DFT results

Sb4Se3Te3(010) in C2/m (8.3 Å film) was studied in GGA-PBE, where its E_vac − E_CBM equals 4.1 eV.
In experiments on Sb2Se3 (Pnma), the electron affinity is 4.15 eV. Within r2SCAN+D4, a freestanding sheet of Sb2Se3 in Pnma (1 layer) is found to have an E_vac − E_CBM of 4.3 eV.
elpasolite AlF6K2Na(110) (8.6 Å film) was studied in HSE06@PBE, where its E_vac − E_CBM equals 1.9 eV.
A freestanding sheet of PtS2 in P-3m1 (5 layers) was studied in PBE+D3(BJ), where its E_vac − E_CBM equals 5.0 eV.
A sheet of 12R-PbI2 in R-3m (3 layers) was studied in LAK, where its E_vac − E_CBM equals 3.5 eV.
In the lab, PbS (Fm-3m) shows an electron affinity of 4.6 eV (300 K). The (110) facet of galena (PbS) in Fm-3m (14.6 Å film) was studied in r2SCAN meta-GGA, where its E_vac − E_CBM equals 4.0 eV.
A freestanding sheet of PtSe8Sn3 in C2/m (1 layer) was studied in LAK, where its E_vac − E_CBM equals 4.8 eV.
AsIn3Sb2(100) in I-4m2 (4.5 Å film) was studied in LAK, where its E_vac − E_CBM equals 3.7 eV.
chalcopyrite AlCuSe2(110) (10.0 Å film) was studied in DFT-LDA, where its E_vac − E_CBM equals 4.4 eV.
Within PBE0@PBE, Br5Mg4P(10-10) in P-62m (20.4 Å film) is found to have an E_vac − E_CBM of 2.7 eV.
A freestanding sheet of Ga5InTe6 in Cm (1 layer) was studied in PBEsol+D3(BJ), where its E_vac − E_CBM equals 3.6 eV.
Within PBE0@PBE, a (10-10) thin film of CdTe (about 12 Å thick) is found to have an E_vac − E_CBM of 3.6 eV.